First-principles data

With LAK on r2SCAN geometries, we obtain for a Ga atom (neighbours O at 1.81, 1.87 and 1.89 Å; nearest metal Zn at 3.01 Å; 1.7 Å from the defect) with the most spin in its sphere at an O vacancy (charge +1; the missing O was bonded to 2 Ga and 1 Zn; nearest metals Ga at 1.7 Å, Ga at 1.8 Å, Zn at 3.3 Å, Ga at 3.9 Å and In at 3.9 Å) in a-InGaZnO4 at a low density of 5.24 g/cm³ (remark: a learned potential made the glass; this form is never the stable one in HSE06) a s contribution to the local spin moment in the PAW sphere of 0.093 electrons, a n_p↑ − n_p↓ within the atomic PAW sphere of 0.094 electrons and a d component of the site-projected spin magnetisation (PAW sphere) of 0.003 electrons.